First-principles data

r2SCAN+rVV10 predicts that interstitial Mo in monoclinic As2Se3 in P21/c has a shortest Mo–Se bond length, q = +3 of 2.57 Å, a shortest Mo–Se bond length, q = +2 of 2.58 Å, a shortest Mo–Se bond length, q = +1 of 2.33 Å, a shortest Mo–Se bond length, q = -1 of 2.45 Å and a shortest Mo–As bond length, q = -2 of 2.51 Å.
DD-RSH-CAM gives a Moᵢ center in orthorhombic GeSe (remark: this charge state isn't settled) a shortest Mo–Se bond length, q = +3 of 2.54 Å, a shortest Mo–Ge bond length, q = +1 of 2.51 Å, a shortest Mo–Ge bond length, q = 0 of 2.54 Å and a shortest Mo–Se bond length, q = -3 of 2.51 Å.